DFT results

- ScCuIn in P-6m2: r2SCAN ΔHf -0.36 eV/atom